Computed values

According to r2SCAN, with independent particles, L21 YAg$_{2}$In has a film's extinction coefficient k at 248 nm of 2.31 and a film's refractive index n at 248 nm of 1.64.

According to r2SCAN, with independent particles, La$_{3}$Pd$_{4}$Ge$_{4}$ (space group Immm) has a film's extinction coefficient k at 248 nm of 1.96 and a film's refractive index n at 248 nm of 2.03.

According to r2SCAN+rVV10 with the gap of HSE06, with independent particles, Pb2VO2(SeO3)2Cl (space group P21) has a film's extinction coefficient k at 248 nm of 0.46 and a film's refractive index n at 248 nm of 2.42.

According to r2SCAN+D4, with independent particles, Sb$_{4}$Se$_{2}$S (space group R$\bar{3}$m) has a film's extinction coefficient k at 248 nm of 2.68 and a film's refractive index n at 248 nm of 1.08.

According to r2SCAN+U with the gap of HSE06, with independent particles, popovite (Cu$_{5}$O$_{2}$(AsO$_{4}$)$_{2}$) has a film's extinction coefficient k at 248 nm of 0.60 and a film's refractive index n at 248 nm of 2.00.

According to r2SCAN+U with the gap of HSE06, with independent particles, Nd3FeO6 (space group Cmc21) has a film's extinction coefficient k at 248 nm of 0.21 and a film's refractive index n at 248 nm of 2.50.

At the r2SCAN, with independent particles level, Fe$_{2}$Rh$_{5}$Ge (space group Pbam) shows a film's extinction coefficient k at 248 nm of 2.34 and a film's refractive index n at 248 nm of 1.44.

According to r2SCAN, with independent particles, Y$_{3}$ScO (space group Pm$\bar{3}$m) has a film's extinction coefficient k at 248 nm of 1.33 and a film's refractive index n at 248 nm of 1.40.

According to r2SCAN, with independent particles, NiIrO4 (space group Cmmm) has a film's extinction coefficient k at 248 nm of 0.87 and a film's refractive index n at 248 nm of 2.14.

At the r2SCAN, with independent particles level, Pd12ULi6 (space group R-3, #148) shows a film's extinction coefficient k at 248 nm of 2.27 and a film's refractive index n at 248 nm of 1.27.

At the r2SCAN with the gap of HSE06, with independent particles level, Ga$_{2}$SiTe (space group I$\bar{4}$2d) shows a film's extinction coefficient k at 248 nm of 3.11 and a film's refractive index n at 248 nm of 2.30.

According to r2SCAN, with independent particles, Mn$_{5}$Ga (space group Cmmm) has a film's extinction coefficient k at 248 nm of 2.54 and a film's refractive index n at 248 nm of 2.00.

At the r2SCAN, with independent particles level, MnNi$_{2}$ (space group I4$_{1}$/amd) shows a film's extinction coefficient k at 248 nm of 2.29 and a film's refractive index n at 248 nm of 1.54.

According to r2SCAN, with independent particles, Li$_{2}$MnPt$_{9}$ (space group P4/mmm) has a film's extinction coefficient k at 248 nm of 2.20 and a film's refractive index n at 248 nm of 1.08.

At the r2SCAN, with independent particles level, MnPd$_{6}$Zn$_{5}$ (space group Cmmm) shows a film's extinction coefficient k at 248 nm of 1.85 and a film's refractive index n at 248 nm of 1.75.

According to r2SCAN+U with the gap of HSE06, with independent particles, NdCu3Ga4O12 (space group Im-3) has a film's extinction coefficient k at 248 nm of 0.93 and a film's refractive index n at 248 nm of 1.79.

At the r2SCAN+rVV10, with independent particles level, CaHgSn (space group P6$_{3}$mc) shows a film's extinction coefficient k at 248 nm of 2.36 and a film's refractive index n at 248 nm of 1.08.

According to r2SCAN, with independent particles, FeCo$_{6}$ (space group R$\bar{3}$) has a film's extinction coefficient k at 248 nm of 2.34 and a film's refractive index n at 248 nm of 0.99.

According to r2SCAN with the gap of HSE06, with independent particles, MgV$_{2}$O$_{5}$ (space group Cmcm) has a film's extinction coefficient k at 248 nm of 0.15 and a film's refractive index n at 248 nm of 2.11.

According to r2SCAN+rVV10, with independent particles, AuTl$_{2}$Bi (space group Cmcm) has a film's extinction coefficient k at 248 nm of 2.34 and a film's refractive index n at 248 nm of 1.06.

According to r2SCAN, with independent particles, MgNi$_{2}$Ge$_{2}$ (space group I4/mmm) has a film's extinction coefficient k at 248 nm of 2.11 and a film's refractive index n at 248 nm of 1.71.

According to r2SCAN, with independent particles, Pd$_{4}$AuCd (space group C2/m) has a film's extinction coefficient k at 248 nm of 1.83 and a film's refractive index n at 248 nm of 1.42.

At the r2SCAN with the gap of HSE06, with independent particles level, Tb$_{7}$NiI$_{12}$ (space group R$\bar{3}$) shows a film's extinction coefficient k at 248 nm of 1.03 and a film's refractive index n at 248 nm of 2.36.

According to r2SCAN, with independent particles, Sr$_{3}$Pd$_{3}$In (space group Cmcm) has a film's extinction coefficient k at 248 nm of 1.50 and a film's refractive index n at 248 nm of 1.06.